We ran r²SCAN+U on GdNi2O4 [C2/c, #15] and found that its shear modulus is 69.0 GPa, its Young's modulus is 182 GPa, its Poisson ratio is 0.32, its density is 7.22 g/cm³, its hydrostatic bulk modulus is 157 GPa and its universal anisotropy index is 0.92.
We ran r2SCAN on Y3IrS2 [I4/mmm, #139] and found that its wavelength (dip in reflectance) is 730 nm and its reflectance (dip in reflectance) is 15 %.